Computed values

At the r2SCAN on HSE06 geometries level, a Ti–Y defect pair (Ti_Hf–Y_Hf) in monoclinic HfO₂ (charge 0, spin 1/2, about C1 symmetry, nucleus: Ti with 6 O at 1.84 to 2.15 Å, part of the defect, 2.79 Å from the atom with the most spin) (remark: a lower, rearranged state exists) shows an atomic spin population (Voronoi partitioning) of -0.020 electrons. According to r2SCAN ΔSCF on HSE06 geometries, an O atom (bonded to 2 Ga at 1.81 to 1.86 Å and 1 Zn at 1.96 Å; 4.5 Å from the defect's centre; 2.3 Å into the amorphous In3GaZn2O8 from the interface) at an O vacancy with added NH (charge 0; 1.1 Å into the amorphous In3GaZn2O8 from the interface) in a stack of a-Al₂O₃-coated a-In₃GaZn₂O₈ (remark: atoms' shifts narrowly missed their lab check; one small model of the interface) has an O 1s CLS vs. mean BE inside defect-free a-In₃GaZn₂O₈ of 0.37 eV. According to rev-vdW-DF2//r2SCAN+rVV10, the reaction 1/2 Cl2(g) → Cl(surface) on Cl/Ru(101̄0) with 8.7 Cl atoms nm⁻² adsorbed on the originally clean surface (0.92 nm² supercell) (remark: r2SCAN+rVV10 missed its lab check; r2SCAN+rVV10's magnetism here may be an artefact) has a mean energy of reaction for building up this coverage from zero of -2.36 eV and an average ΔE of reaction over the coverage range from 6.5 per nm² to the present coverage of -2.08 eV. According to r2SCAN, an O atom (bonded to 1 In, 1 Ga and 1 Zn; 2.68 Å from the defect) at interstitial H (charge -1; as a hydroxyl; nearest metals Zn at 2.4 Å, Zn at 2.5 Å, Zn at 2.6 Å, Zn at 2.7 Å and In at 2.8 Å) in In-Ga-Zn oxide (amorphous, 1:1:2 metal atomic ratio) (remark: not checked against measurements; a learned potential made the glass; it may ionize in a larger cell; metals trap two of the electrons, and in HSE06 such forms are almost never as stable as charge +1; without the cell's charged background, about 0.2 eV higher per unit of positive charge; with the core hole its sign may differ) has an initial-state O 1s binding energy relative to the average for oxygen in the defect-free film of -0.51 eV and a change in the atom's initial-state O 1s binding energy on introducing the defect of -0.26 eV. According to r2SCAN-D4//ωB97X-D3(BJ), gaseous RhCp(CO)(thf) (name: carbonyl(cyclopentadienyl)(tetrahydrofuran)rhodium) (remark: not checked against measurements) has a VIE of 6.21 eV, an adiabatic ionization potential of 5.96 eV and an adiabatic electron affinity (AEA) with the anion as a loose complex of fragments of 0.95 eV. According to PBEsol ΔSCF on r2SCAN geometries, a Se–Si defect pair (Se_As–Si_As) in zinc-blende GaAs (charge 0, atom: Se with 4 Ga at 2.54 to 2.60 Å, part of the defect) (remark: such values missed their lab check, which had only other elements; one k-point can split like atoms by about 0.3 eV) has a Se 3d core-level binding energy shift relative to substitutional Se on the As site in charge state +1 of -0.27 eV. At the HSE06 on r2SCAN geometries level, an In atom (bonded to 5 O at 2.04 to 2.19 Å) in amorphous In-Zn oxide (In:Zn = 2:1) (defect-free, quenched sample 3) (remark: such values missed their lab check, which had only other elements; a learned potential made the glass) shows a ¹¹⁵In nuclear quadrupole coupling constant (C_Q) of 342 MHz. At the LAK on r2SCAN geometries level, an O atom (bonded to 2 In and 1 Ga; to 1 In and 2 Ga without the defect; 3.27 Å from the defect) at interstitial H (charge -1; as H on metal; nearest metals In at 1.8 Å, In at 3.0 Å, Ga at 3.1 Å, Ga at 3.2 Å and Ga at 3.2 Å) in In-Ga-Zn oxide (amorphous, 1:4:1 metal atomic ratio) (remark: such values missed their lab check; a learned potential made the glass; usually not the lowest form at this charge; includes a lasting rearrangement of the glass) shows a C_Q (e²qQ/h) of ¹⁷O of 3.68 MHz. At the ωB97M-V//r2SCAN+rVV10 level, the reaction In(tfac)3* → In vacancy + In(tfac)3(g) (tfac = trifluoroacetylacetonate) at a top In atom (originally bonded to 3 O and 3 F) on fluorinated (111) surface of cubic bixbyite In₂O₃, 3.4 F atoms/nm² (1.78 nm² supercell) (remark: not checked against measurements; a state may be metastable) shows an etch product desorption energy of 3.27 eV. At the harmonic transition-state theory on RPBE//rev-vdW-DF2 level, Al–acac bond scission in Al(acac)(CH₃)₂* yielding Al(CH₃)₂* + acac* on Mo(111) (acac: acetylacetonate) shows a log10(k_rev/s⁻¹) at 300 °C, per site at unit coverages of 8.2 and a log10 of the reactive sticking coefficient at 300 °C of -0.9. According to r2SCAN+rVV10, a near-interface Al-Sn bond in amorphous Al₂O₃/SnO(001) (0.7 Å into the SnO from interface 1, total charge 0, reaction: Al-Sn + HF → Al-F + H-Sn) (remark: one path at one site in one model; may include a change elsewhere in the stack; more than one step, with one saddle converged; not checked against measurements) has an apparent activation energy relative to the separated neutral site and gas-phase HF of 1.15 eV. According to ωB97M-V//ωB97X-D3(BJ), the gas-phase ligand-exchange reaction AlH₂(CH₃) + SiH₄ → AlH₃ + SiH₃CH₃ (remark: not checked against measurements) has a 298 K activation enthalpy for the singlet channel measured from the separated-reactant asymptote of 91.1 kJ mol⁻¹. According to TASK on r2SCAN+rVV10 geometries, 2H-MoSe2 (P63/mmc) with Ru on 4.17% of the Mo sites (6.7×10²⁰ cm⁻³) (bulk layered crystal, periodic array of neutral dopants, at the undoped r2SCAN+rVV10 lattice, site symmetry mm2, no spin-orbit coupling) (remark: not checked against measurements; another form is close in energy, and other methods may prefer it) has a calculated band center of the lowest impurity band in the band gap, measured from the valence band maximum of 0.49 eV, a calculated bottom of the lowest impurity band in the gap, above the valence band edge of 0.39 eV, a calculated E_top − E_VBM of the lowest in-gap impurity band of 0.54 eV, a lowest gap impurity band occupation of 100 %, a Ru weight of the lowest impurity band in the band gap of 20 % and a Ru neighbor projection of the lowest in-gap impurity band of 11 %. At the PBE0-D3(BJ) on r2SCAN+rVV10 geometries level, the reaction Si-O + HBr → Si-Br + H-O of one molecule with one Si-O bond in regular-density glassy SiO₂ (structure created by bond switching) (at the bond site of the lowest-energy saddle point identified) (remark: barely checked against measurements; the glass is a bond-switching model; probably about 0.2 eV too low, to judge by coupled cluster on molecules; the attacked bond doesn't fully break) shows an energy barrier relative to the most stable pre-reaction complex at the bond of 0.45 eV. At the PBEsol on HSE06 geometries level, Pt replacing Si (Pt_Si) in 4H-SiC (4H polytype, charge state 0, S = 1, hexagonal Si site, approximately Cs symmetry) (remark: the ground state is unsure) shows a net spin magnetization summed over all C sites of 1.08 electrons, a net spin magnetization summed over all Pt sites of 0.58 electrons and a net spin magnetization summed over all Si sites of 0.33 electrons. At the r2SCAN+rVV10 level, the short-circuited Ni/o-HfO₂/Ni heterostructure (polar Pca2_1 phase, all layers (111)-oriented) (6 cation monolayers (ML), fcc Ni lattice-matched to the film by strain, ideal abrupt interfaces, one domain, polarization taken relative to cubic fluorite, counting starts at the interface at the tail of P) (remark: not checked against measurements) shows a Bader charge averaged over the cations in cation plane 1 of 2.58 e, a Bader charge averaged over the cations in cation plane 2 of 2.66 e, a Bader charge averaged over the cations in cation plane 3 of 2.66 e, a Bader charge averaged over the cations in cation plane 4 of 2.66 e, a Bader charge averaged over the cations in cation plane 5 of 2.65 e and a Bader charge averaged over the cations in cation plane 6 of 2.52 e. At the DD-PBE0 level, Cl on O's site in amorphous InGaZnO4 of low density (5.24 g/cm³) (at an O site originally bonded to Ga at 1.86 Å, Ga at 1.90 Å, Zn at 2.03 Å, Zn at 2.27 Å, Fermi level at the conduction band minimum, against ½Cl2 and ½O2) (remark: a learned potential made the glass; not checked against measurements; one site in one model; it settled at another place or with other bonds; includes a lasting rearrangement of the glass) shows an energy required to form the defect in charge state +1 of 2.10 eV. According to DD-PBE0, oxygen vacancy in amorphous mixed In–W oxide, metal ratio In:W = 14:1 (remark: a learned potential made the glass; leaves out levels buried in the valence band; some of its traps are shallow in r2SCAN, and may ionise in a larger cell) has a standard deviation over sites of the occupied Kohn-Sham defect level, charge 0 of 0.42 eV. At the rev-vdW-DF2 with HSE06 band edges level, O in an interstitial position (Oᵢ) in ordered AlSb₀.₅As₀.₅ (P4̄m2, No. 115) (ordered compound, μi set to the pure elements) (remark: a lower state may be missing; not checked against measurements) shows a defect formation enthalpy with the Fermi energy at midgap of -2.60 eV and an equilibrium charge state for a mid-gap Fermi level of -1 e. According to HSE06 ΔSCF on r2SCAN geometries, La on Hf's site next to Y on Hf's site in HfZrO4 (Pc) (polar orthorhombic phase, Hf and Zr in alternate (001) planes, charge 0, atom: Zr with 7 O at 2.04 to 2.51 Å, 3.7 Å from the defect) (remark: such values missed their lab check, which had only other elements) has a change in zirconium 3d binding energy from its perfect-crystal value of 0.33 eV. At the rev-vdW-DF2 level, the overall reaction WBr₅(g) + (5/8) Si₂H₆(g) → W(s) + (5/4) SiBr₄(g) + (15/8) H₂(g) (remark: this method missed its lab check, putting depositions too far uphill) shows a ΔEel for the reaction of -2.90 eV, a reaction Gibbs energy at 200 °C with all gaseous species at partial pressures of 1 bar of -3.59 eV, a reaction Gibbs energy at 300 °C with all gaseous species at partial pressures of 1 bar of -3.71 eV and a reaction Gibbs energy at 400 °C with all gaseous species at partial pressures of 1 bar of -3.84 eV. At the G0W0@ωB97X-D3(BJ)//ωB97X-D3(BJ) level, gaseous ScCl2(OiPr) (name: dichloro(isopropoxo)scandium) (remark: not checked against measurements) shows a BE of occupied level 13 (levels counted from the highest, degeneracies grouped) of 16.8 eV, a BE of occupied level 14 (levels counted from the highest, degeneracies grouped) of 19.8 eV, a BE of occupied level 15 (levels counted from the highest, degeneracies grouped) of 22.9 eV, a BE of occupied level 16 (levels counted from the highest, degeneracies grouped) of 23.9 eV, a BE of occupied level 17 (levels counted from the highest, degeneracies grouped) of 24.5 eV and a BE of occupied level 18 (levels counted from the highest, degeneracies grouped) of 30.5 eV. At the LDA level, Sc+V co-substituted Hf₀.₅Zr₀.₅O₂ with the tetragonal P42/nmc structure (cation-site fractions: 9.38% Sc, 9.38% V) (no applied stress, one SQS realization with cell contents Hf₁₃Zr₁₃Sc₃V₃O₆₄) (remark: the same calculation in r2SCAN+rVV10 missed its lab check) shows a ΔE relative to the polar Pca2_1 phase of -16.9 meV per formula unit. At the rev-vdW-DF2 level, SiH₂OCH(CH₃)₂* → CH₃CH(CH₃)O* + SiH₂* on Si/Ti-terminated Ti₅Si₃(0001) (remark: not checked against measurements; the program warned about an electronic state) shows a surface reaction energy ΔE, each adsorbate in its own cell of -0.92 eV.